Calculated properties

monoclinic F₃MgO₃SnV (space group P2₁), temperature: 300
functional: Boltzmann equation in the hybrid HSE06
remark: without scattering by spins
orientationally averaged κph at T = 300 K from the BTE with HSE06 force constants: 9.78 W/(m K)
κL along the lowest-κL direction (HSE06, 300 K): 4.59 W/(m K)
κL,max/κL,min (HSE06, 300 K): 3.7